Crystal  Functional  Remark  Segregation energy relative to the same defect in bulk RhAl (negative = favourable) [eV]
substitutional Cl–V_Rh pair diffusion along the Σ3 (111)[1-10] symmetric tilt grain boundary in CsCl-type RhAl  RPBE  not checked against measurements  -1.31